- LaAlSn (space group P-6m2): r²SCAN (remark: without LO-TO splitting) ω_max(Γ) 309 1/cm
- Zr2TiZn (space group P4/mmm): PBEsol (remark: without LO-TO splitting) ω_max(Γ) 234 1/cm
- TiV2Ga3 (space group Cmmm), under uniaxial strain of -1.2% in the [010] direction: r²SCAN (remark: without LO-TO splitting) ω_max(Γ) 315 1/cm
- Tl2SnPbS3 (space group Cm): r²SCAN (remark: without LO-TO splitting) ω_max(Γ) 260 1/cm